Formula & Symmetry & System & Functional & Ionization energy [eV] \\
\hline
Ag2Cd3I18Mg5 & P321, No. 150 & (0001)-oriented surface & r²SCAN+rVV10 & 6.50 \\